DFT-r2SCAN gives Ga₂Sr₃ in P4/mbm, no. 127 a mean atomic volume of 34.6 Å^3/atom.
r²SCAN + spin-orbit coupling predicts that BrFPd in R3̄m, no. 166 has a SOC-induced valence-band spin splitting of 0.00 meV, a valence-band linear Rashba/Dresselhaus spin-splitting coefficient of 0.00 eV Å, a conduction band spin-splitting energy of 0.00 meV and a coefficient α of the linear-in-k spin splitting in the conduction band of 0.00 eV Å.
r²SCAN+rVV10 gives TaNi2Te2Se in P21/m a CIELAB lightness L* of 70, a CIE 1976 a* coordinate of 2, a yellowness (b*) of -2 and a CIELAB chroma of 3.
r²SCAN+rVV10 gives Sr4LaY3Te8 in R-3m a CIELAB lightness L* of 41, a CIE 1976 a* coordinate of 3, a yellowness (b*) of -15 and a CIELAB chroma of 15.
DFT-r2SCAN gives La₅O₁₂Re₂ in C2/m, no. 12 a largest local spin moment inside an integration sphere of 0.53 Bohr magnetons.
r²SCAN+rVV10 gives BaRbSe₄Ta in P2₁/m, no. 11 an average net Bader charge per Rb atom of 0.83 e, an average net Bader charge per Ba atom of 1.47 e, an average net Bader charge per Ta atom of 1.80 e and an average net Bader charge per Se atom of -1.02 e.
DFT-r2SCAN predicts that CuScZr in C2/m, no. 12 has a resistivity × MFP, worst axis of 24.2 ×10⁻¹⁶ Ω m² and a transport spin polarization Pt of 2 %.
r²SCAN+U gives Cr₃Mn₃O₁₆W₂ in P1, no. 1 a μ0M of 0.82 T.
r²SCAN shifted to the HSE06 gap predicts that BeMnSe₂ in I4̄2d, no. 122 has a long-wavelength refractive index of 2.40, a high-frequency dielectric constant of 5.78, a n(589 nm) of 2.54, a long-wavelength Δn of 0.038, an optical birefringence at 589 nm of 0.047 and an Abbe number of 14.
DFT-r2SCAN predicts that CoS₆Ta₃ in P6₃22, no. 182 (remark: metallic, and in good metals electrons carry most of the heat) has a K/μ of 1.38, a longitudinal speed of sound of 4.86 km/s, a speed of sound (transverse waves) of 2.95 km/s, a vm of 3.26 km/s, a θ_Debye of 375 K and a glass limit of κ_lat of 0.89 W m-1 K-1.
r²SCAN+rVV10 gives As₄Si₂Sr₃ in C2/c, no. 15 a C11 of 93.8 GPa, a C12 of 40.2 GPa, a C13 of 16.3 GPa, a C22 of 94.2 GPa, a C23 of 14.5 GPa and a C33 of 107 GPa.
DFT-r2SCAN predicts that CaRhAg in Imma has a shortest Rh–Rh distance of 2.73 Å, a shortest Ag–Ag distance of 2.74 Å and a minimum calcium–rhodium bond distance d_min of 3.16 Å.